LDA run on PdTeSe (P3m1), 1 + 1 superlattice finished: computed band gap = 0.0 eV